## monoclinic MnSr₂BaCl₈ in P2/m, no. 10
r²SCAN+U+rVV10 results
effective mass of holes at an angle of 7° to [101]: 1.5 m_e
effective mass of holes at an angle of 8° to [10−1]: 16 m_e
mh* along b: 40 m_e

## tetragonal K₂Cm₂Ti₃O₁₀ in I4/mmm, no. 139
DFT (r2SCAN) results
mh* (ab plane): 3.4 m_e

## orthorhombic PaSr₂CsO₅ in Immm, no. 71
DFT (r2SCAN) results
hole eff. mass (a direction): 7.9 m_e
c-axis hole mass mh,c: 11 m_e
mh* along b: 14 m_e

## hexagonal Ru₂Rb₃Cl₉ in P6₃/mmc, no. 194
r²SCAN+rVV10 results
mh* (ab plane): 6.2 m_e
c-axis hole mass mh,c: 4.3 m_e

## triclinic C₇H₁₀CuO₁₀ in P-1, no. 2
r²SCAN+rVV10 results
hole eff. mass (a direction): 36 m_e

## monoclinic PuCr₂K₂S₆ in C2/m, no. 12
DFT (r2SCAN) results
hole effective mass at 6° from the a axis: 2.5 m_e
hole eff. mass (6° from ab-plane normal): 22 m_e

## monoclinic MoEuO₄F in P2₁/c, no. 14
DFT (r2SCAN) results
hole eff. mass (18° from ab-plane normal): 10 m_e
mh* along b: 28 m_e
hole effective mass at 18° from the a axis: 35 m_e

## orthorhombic Mo₂NiK₂O₈ in Cmce, no. 64
r²SCAN+U results
c-axis hole mass mh,c: 19 m_e
hole eff. mass (a direction): 37 m_e